First-principles data

crystal, space group, case, theory, remark, result
ordered Zn0.5Cd0.5Al2O4, "C2/m, monoclinic", -, EV93, -, calculated VBM–CBM gap 3.05 eV
SnPt2SSe5, P3m1, -, rVV10, -, V/N 22.9 Å3/atom
Au5Pt, P4/mmm, -, HSE06 hybrid DFT, without LO-TO splitting, maximum zone-center phonon frequency (no LO-TO splitting) 158 cm⁻¹
RbAlPH, "P63mc, hexagonal", -, mBEEF, -, V/N 22.1 Å3/atom
KHI2, "I4/mcm, tetragonal", (001)-plane biaxial strain: -1.5%, HSE06 hybrid DFT, -, V/N 35.4 Å3/atom
PtAg, "P-6m2, hexagonal", -, DFT-LDA, -, D(E) averaged from about 0.2 eV below to about 0.2 eV above EF 0.394 states/eV per atom; average Fermi velocity 8.758 10⁵ m/s
LaIrZn, "P-6m2, hexagonal", -, HSE06 hybrid DFT, -, V/N 22.0 Å3/atom
Rb2PdSeS, "C2/m, monoclinic", -, DFT (PBEsol), -, V/N 27.1 Å3/atom